RPBE ΔSCF on r²SCAN+rVV10 geometries run on bare Mo(110) surface, surface Mo atom (bonded to H and 10 Mo; level with the adsorbate-free surface's top heavy atom; one of 6 alike) beside reacted AsH3 (split into As (on Mo) and 3 × H (on Mo)), coverage 0.89 per nm² (remark: its lab check passed, but had no case like this; other products may be lower) finished: Mo 3d5/2 core-electron binding energy (CEBE) from EF on a scale anchored to one measured line = 227.71 eV, Mo 3d5/2 chemical shift referenced to the substrate's own Mo 3d5/2 line = -0.18 eV